Calculated properties

formula	symmetry	system	method	remark	result
InZnAgCu	F4̄3m	-	PET-OMAD-S (machine-learned potential)	-	average volume per atom 15.9 A^3/atom
La2Cu	P-3m1	-	DFT (PBEsol)	-	bulk modulus B0 32 GPa
V₃TaN₄	Cmm2	-	r2SCAN+D3(BJ)	doubtful: it includes the strain energy of another functional's geometry	E_form -1.38 eV/atom
NiTiHfSi₃	Amm2	-	r2SCAN meta-GGA	-	N(E) within ~0.2 eV of EF 0.667 states/eV per atom
IrLaBa	P3m1	-	HSE06 hybrid DFT	-	Debye temperature from elastic constants 113.4 K
Ag2HfBr4Cl2	C2/m	-	r2SCAN+rVV10	-	average volume per atom 27.4 A^3/atom
NiTa	P4/nmm	-0.75% biaxial strain in the (001) plane	r2SCAN meta-GGA	without LO-TO splitting	top zone-centre optical mode 228 1/cm
Ca₄O₃F₂	C2/m	-	DFT (PBEsol)	-	calculated minimum direct band gap 4.205 eV
NaBSiS₄	I4̄	-	DFT (PBEsol)	-	E_form -0.71 eV/atom
KRbCaZn2Se4	Cm	-	r2SCAN meta-GGA	-	minimum optical phonon frequency ω_min at the Γ point (imaginary modes negative) 59.50 1/cm; direction-averaged optical dielectric constant 4.574; isotropically averaged refractive index n(λ → ∞) 2.139
Ca₄SeSF₄	Cmmm	-	BEEF-vdW	-	average volume per atom 18.0 A^3/atom
Al₄NP₂As	Pmm2	-0.5% uniaxial strain along [001]	GFN1-xTB (tight binding)	-	E_strain 0.087 meV atom⁻¹; uniaxial stress (tension positive) -0.306 GPa
CaBi	P63/mmc	-1.6% biaxial strain in the (0001) plane	r2SCAN+SOC	-	N(E) within ~0.2 eV of EF 0.332 states/eV per atom; mean carrier speed at the Fermi energy 7.499 10⁵ m/s; average in-plane stress (tensile positive) -1.337 GPa
Co₂FeVTa₂	C2/m	-	r2SCAN meta-GGA	-	average volume per atom 12.9 A^3/atom
GaB₂As₃	P3m1	-	PET-OMAD-S (machine-learned potential)	-	E_form 0.06 eV/atom
Te₃SeO₈	C2	-	HSE06 hybrid DFT	doubtful: it includes the strain energy of another functional's geometry	mixing enthalpy with respect to P41212 TeO₂ and P41212 SeO₂ 0.769 meV atom⁻¹